Computed values

At the r2SCAN+D4 level, orthorhombic AgInS$_{2}$ [Pmn2$_{1}$] shows an enthalpy of formation of -0.54 eV atom⁻¹. At the r²SCAN level, In5GaPAs5 [Cm] shows an enthalpy of formation of -0.39 eV atom⁻¹.